Crystal, Symmetry, Case, Method, Result
TiMo2SiN2, "P4mm, no. 99", -, DFT (PBEsol), formation energy -0.4 eV/atom
Li4Ba2SrCaP4, "C2/m, no. 12", uniaxial [100] strain of -1.5%, hybrid DFT (HSE06), calculated band gap 1.5 eV